r2SCAN+rVV10 gives C6H6N2O5 [P-1] a mean Bader effective charge Q_B of C of 0.76 e, a mean Bader effective charge Q_B of H of 0.49 e, a mean Bader effective charge Q_B of O of -1.24 e and a mean Bader effective charge Q_B of N of -0.65 e.
r2SCAN predicts that ScRuRhGa [F-43m] has a mean Bader effective charge Q_B of Sc of 1.54 e, a mean Bader effective charge Q_B of Ru of -0.86 e, a mean Bader effective charge Q_B of Rh of -0.99 e and a mean Bader effective charge Q_B of Ga of 0.31 e.